First-principles data

compound, system, theory, remark, ΔBE(Ga 2p) relative to the Ga mean in the defect-free film [eV]
amorphous InGaZnO4 generated with a cooling rate of 270 K/ps, "Ga atom (with a share of the trapped electrons; neighbours O at 1.89, 1.90, 1.95 and 2.19 Å; nearest metal Zn at 2.60 Å; 3.64 Å from the defect) at an O vacancy holding one H (charge -1; as H on metal; the missing O was bonded to 2 In and 2 Zn; nearest metals Zn at 1.8 Å, In at 2.1 Å, Zn at 2.1 Å, In at 2.4 Å and Ga at 3.3 Å)", r2SCAN ΔSCF, "not checked against measurements; a learned potential made the glass; it may ionize in a larger cell; metals trap two of the electrons, and in HSE06 such forms are almost never as stable as charge +1; without the cell's charged background, about 0.2 eV higher per unit of positive charge", -0.67